Computed values

Co3 Mo1 Rh3 Ta1 in P-6m2, #187, neutral cobalt-on-rhodium antisite (Co<sub>Rh</sub>), supercell of 24 atoms by PBEsol+DMFT => max. long-lived d moment (PM state) 0.367 Bohr magnetons, max. d-shell μ<sub>inst</sub> 1.794 Bohr magnetons
MnCuGa, (11-20) film, about 8 Å thick by PBEsol+DMFT => max. long-lived d moment (PM state) 3.529 Bohr magnetons, max. d-shell μ<sub>inst</sub> 3.673 Bohr magnetons
zinc tin antimonide in I-42d, #122, tin-site manganese (Mn<sub>Sn</sub>), 25% Mn doping by PBEsol+DMFT => max. long-lived d moment (PM state) 4.580 Bohr magnetons, max. d-shell μ<sub>inst</sub> 4.636 Bohr magnetons
Cr1 Mg3 Pt12 in P4/mmm, #123 by PBEsol+DMFT => max. long-lived d moment (PM state) 3.305 Bohr magnetons, max. d-shell μ<sub>inst</sub> 3.609 Bohr magnetons